Simulation summary

Calculations on Pd₃Lu₄ (I4/mmm, no. 139) with r²SCAN yield a formation energy of -0.8 eV per atom.

Calculations on the (110) facet of ordered Ba₀.₅Sr₀.₅Pd (Fm3̄m, no. 225) with r²SCAN yield a surface energy of 0.5 J/m².

Calculations on an isolated Cd atom in bulk Cu subjected to +1.5 GPa at 465 °C with VASP (PBE) (remark: positive pressure is hydrostatic tension) yield a solute's relaxation volume of 9.48 Å³, an attempt frequency of 2.71 THz, an activation energy of the solute's diffusion of 1.58 eV and a log10 of the solute's D in cm²/s of -12.69.

Calculations on oxygen-site nitrogen in Al₄CO₄ (Cmc2₁, no. 36) with the study of a defect (r2SCAN, against HSE06's band edges) yield a defect's formation energy in mid-gap, under the growth that favours it of 2.30 eV.

With HSE, we obtain for WLa₆O₁₂ (R3̄, no. 148) a computed least direct gap of 4.63 eV.

With GGA-PBE, we obtain for the NC–Si–CH₂–Si–NH₂ surface dimer under −2% strain a strain and crowding energy of 0.70 eV per dimer and an ionisation energy of 5.65 eV.

Calculations on AuTe₂I (P2₁/c, no. 14) with r2SCAN+rVV10 yield a magnetic moment of 0.0 μB per atom.

With GGA-PBEsol, we obtain for AlGa2InAs4 on Ga3InAs4 at +0.8% strain, cation first a size of the barrier's strain of 0.734 %.

Calculations on Pd2Pt2Te (Cmcm) with r²SCAN yield a density of 12.95 g/cm³, a cohesive energy of 4.52 eV/atom and a states at Fermi level of 0.917 per eV per atom.

With r²SCAN, we obtain for ZnPtCa (Pnma, no. 62) a volume of 20 Å³ per atom.

With r²SCAN, we obtain for interstitial He in OsAl3 (P63/mmc) a binding energy of one added He atom of -1.69 eV, a volume that one added He atom takes up of 3.1 Å³ and a change of the cell's net moment with one He atom added of 0.00 μB.

With GGA-PBE, we obtain for the (331) surface of CaScAg2 (Fm-3m) a surface energy of 0.8 J/m².

Calculations on Re₂LuBC (Cmcm, no. 63) with the learned potential PET-MAD, at its own relaxed structure and not DFT's yield a volume in a learned potential, at its own relaxed structure of 12.88 Å³ per atom, a formation energy in a learned potential, at its own relaxed structures of -0.502 eV per atom and an energy above rivals in a learned potential, at its own relaxed structures of -35 meV per atom.

With RPBE, we obtain for Pd₃Sn/Ir(111) under +1.2% strain at 150 °C a lowest exchange energy with the second layer of 1.09 eV and a CO adsorption energy of -0.847 eV.

With r²SCAN, we obtain for Lu2Ni2O7 (Fd-3m) a volume of 10 Å³ per atom.

With r2SCAN+rVV10, we obtain for PbFCl-type SrBrF a formation energy of -3.4 eV per atom.

Calculations on SnTh (Fm3̄m, no. 225) with GGA-PBE yield a magnetic moment of 0.0 μB per atom.

Calculations on half-Heusler PbNiHf with r2SCAN+rVV10 yield a volume of 19 Å³ per atom.

With PBEsol energies in the five-frequency model, we obtain for dilute Sb in Ag (280 °C) an activation energy of the solute's diffusion of 1.58 eV.

With HSE, we obtain for PbPtF6 (R-3) a computed band gap of 4.0 eV.

With GGA-PBE, we obtain for the H₃CO–Si(O)–CH₂–Si–H dimer under +1.5% strain a strain and crowding energy of 0.88 eV per dimer and an ionisation energy of 3.59 eV.

With VASP (PBEsol with hybrid band edges), we obtain for SnS doped to 10^18.53 cm⁻³ with thallium and grown at 400 °C with the anion chemical potential a fraction 1 of the way from the anion-poor to the anion-rich limit (remark: an upper limit) a log10 of the compensating charge per cm³ of 12.

Calculations on Ni₃GeTe₂ (P6₃/mmc, no. 194) with r2SCAN+rVV10 yield a formation energy of -0.3 eV per atom.

With r2SCAN+U, we obtain for NiCaTeO₆ (P312, no. 149) a volume of 12 Å³ per atom.